DFT results

Formula & Symmetry & Method & Remark & Result \\
\hline
Pt3AlO2 & R-3m & r2SCAN & the magnetic order is undecided & largest atom-resolved magnetic moment 0.19 Bohr magnetons; μ0M 0.11 T; Fermi-level spin polarization magnitude 26 %; lowest energy among non-FM spin configurations, referenced to FM 0.0 meV per magnetic atom \\
In2CrO3 & C2/m & r2SCAN+U & - & largest atom-resolved magnetic moment 2.94 Bohr magnetons; μ0M 0.00 T; lowest energy among non-FM spin configurations, referenced to FM -37 meV per magnetic atom \\
Cu2TiO4 & C2/m & r2SCAN+U & - & largest atom-resolved magnetic moment 0.65 Bohr magnetons; μ0M 0.00 T; lowest energy among non-FM spin configurations, referenced to FM -107.7 meV per magnetic atom \\
Sc5MgSi & C2/m & r2SCAN & - & largest atom-resolved magnetic moment 0.51 Bohr magnetons; μ0M 0.11 T; Fermi-level spin polarization magnitude 1 % \\